Calculated properties

1. reaction CH₃NC* + O* → CH₂NC* + OH* on the Ni(111) surface: harmonic transition-state theory on r2SCAN+rVV10//rev-vdW-DF2 (remark: the same calculation in rev-vdW-DF2 missed its lab check on barriers) log10 of the forward rate constant in s⁻¹ at 200 °C, per site at unit coverages 1.9, log10 of the forward rate constant in s⁻¹ at 300 °C, per site at unit coverages 3.6, log10 of the forward rate constant in s⁻¹ at 400 °C, per site at unit coverages 4.8, common logarithm of the rate constant of the back reaction in s⁻¹ per site, at 300 °C and unit coverages 8.0
2. elementary step SiF₃I* + * → SiF₂I* + F* on TaSi₂(101̄2) with Si termination: RPBE//rev-vdW-DF2 (remark: not checked against measurements) reaction energy E_rxn, non-interacting separate adsorbates -0.26 eV
3. H-decorated (001) Σ5 twist GB in BCC Mo, at interstitial sites, 1.01 atoms nm⁻² of solute: PBEsol + Landauer transport (remark: the same calculation in r2SCAN missed its lab check on pure metals' clean boundaries; may not be converged) impurity-induced excess boundary resistance (resistance × area) 0.030 fΩ m², resistance–area product (RA) 1.10 fΩ m², average probability of electron reflection 58.3 %, G/A (Landauer) 0.5308 ×10¹⁵ S/m²
4. gaseous TaCl5(py)⁺, doublet, cation of: pentachloro(pyridine)tantalum: ωB97X-D3(BJ) zero-point vibrational energy (ZPVE) 2.700 eV
5. rhodium [Fm3̄m], relaxed [100] tensile loading at a fixed hydrostatic pressure of −2 GPa, stress and strain measured from equilibrium at that pressure: r²SCAN (remark: run without spin, though a magnetic state lies lower at the highest stress) H(ε = 1%) − H(ε = 0) in tension 1.4 meV per atom, H(ε = 2.5%) − H(ε = 0) in tension 8.4 meV per atom, H(ε = 5%) − H(ε = 0) in tension 32.4 meV per atom, H(ε = 7.5%) − H(ε = 0) in tension 69.8 meV per atom, H(ε = 10%) − H(ε = 0) in tension 118.3 meV per atom
6. fourth transition state in the aqueous cleavage of the Si-Si bond of SiH2(SiH3)-SiH3 (a cluster model of silicon) by water (helped by ethylenediamine), 3 further explicit waters, etchant at 1 mol/L, associative path; at this point: H transfer: B3LYP-D4/C-PCM Si–Si(leaving group) distance 5.653 angstrom, imaginary-mode frequency ν_i (magnitude) 1163 cm^-1
7. the gas-phase ion-pair formation e⁻ + IF2 → IF⁺ + F⁻ + e⁻: ωB97M-V//ωB97X-D3(BJ) (remark: not checked against measurements) thermodynamic energy threshold E_thr at 0 K 9.10 eV
8. disilicon dinitride oxide [Cmc2₁], Fe interstitial defect (Feᵢ), chemical potentials referenced to the elemental phases: rev-vdW-DF2 with HSE06 band edges (remark: a lower state may be missing; not checked against measurements) defect formation enthalpy with the Fermi energy at midgap 3.66 eV, energetically most favorable charge state, Fermi level halfway between VBM and CBM 1 e